{"formula": "La2YO3", "sg": "P-3m1", "xc": "TM", "density of states within about 0.2 eV of the Fermi energy [states/eV per atom]": 0.458}
{"formula": "Ba2Cu2SSe2", "sg": "C2/m", "xc": "r²SCAN", "remark": "doubtful", "static dielectric constant": 17}